Calculated properties

gaseous PH(NH2), name: amidohydridophosphorus by ωB97M-V//ωB97X-D3(BJ) (remark: a structure keeps a stray imaginary mode) → energy of the relaxed cation relative to the cation at the neutral geometry -0.18 eV